r2SCAN+rVV10 gives one H2 molecule in glassy HfAl2O5 (at rest in the lowest-energy site of one cell, centered 2.27 Å from the nearest atom of the pristine glass, shortest contact H–O 2.03 Å) (remark: a learned potential made the glass; for the intact gas, which may also react with the glass) a molecular Bader charge of -0.02 e, a molecular bond distance d_mol of 0.753 Å, a maximum host-atom displacement of 0.20 Å and an energy cost of deforming the glass of 0.11 eV.
LAK with a full core hole on r2SCAN geometries gives an O atom (neighbours Ga at 1.86 Å (which has 4 O), Ga at 1.91 Å (4 O), Zn at 2.05 Å (4 O), Zn at 2.05 Å (4 O); 3.43 Å from the defect) at an O vacancy (charge +2; the missing O was bonded to 1 Ga and 2 Zn; nearest metals Zn at 2.5 Å, Zn at 2.5 Å, Ga at 2.9 Å, Ga at 3.1 Å and Ga at 3.4 Å) in amorphous Ga-Zn oxide (Ga:Zn = 1:2) (remark: such values missed their lab check; a learned potential made the glass; includes a lasting rearrangement of the glass) a defect-induced shift of the same atom's O K-edge onset of 0.14 eV and a centre-of-gravity shift of the O K-edge absorption spectrum with respect to the same atom in the defect-free cell of 0.11 eV.
PBEsol on rescaled r2SCAN geometries predicts that an extra H atom in amorphous Ta50C25N25 (in one cell, at the most stable site, with nearby atoms Ta 1.90, Ta 2.05, Ta 2.15 Å away, without zero-point energy) (remark: not checked against measurements; a cell of the glass isn't fully settled; a learned potential made the glass) has a ΔE_sol per atom from H2(g) at the lowest-energy site of -0.67 eV.
RPBE ΔSCF on r2SCAN+rVV10 geometries predicts that a surface Mo atom (bonded to 10 Mo, and to C of the adsorbate; level with the adsorbate-free surface's top heavy atom; one of 2 alike) beside intact adsorbed SiPh(OMe)3 on clean Mo(110) (θ = 0.65 nm⁻²) (remark: its lab check passed, but had no case like this) has a Mo 3d5/2 BE (vs. EF, one-point calibration to experiment) of 227.68 eV and a Mo 3d5/2 binding energy shift relative to the substrate peak of -0.22 eV.